Computed values

gaseous CrOBr3 (name: tribromooxochromium) was studied in ωB97X-D3(BJ), where its ZPE equals 0.181 eV, its harmonic wavenumber of the lowest-frequency vibration equals 47 cm^-1 and its highest harmonic frequency ω_max equals 1184 cm^-1. gaseous SiH2Ph⁺ (singlet, cation of: dihydrido(phenyl)silicon) was studied in ωB97X-D3(BJ), where its ZPE equals 2.955 eV.